Computed values

SbPO4 (antimony phosphate) [P2_1/m, #11], start: r²SCAN
functional: G0W0@r²SCAN
G0W0-corrected r2SCAN minimum direct band gap: 7.08 eV
difference between the direct and fundamental band gaps (G0W0 from r2SCAN): 0.42 eV

LiBeSi2P [P3m1, #156]
functional: r²SCAN
crystal density: 2.24 g/cm³
energy above the convex hull of competing phases: 365 meV per atom
E_coh: 3.65 eV atom⁻¹
total density of states (TDOS) at EF: 0.23 per eV per atom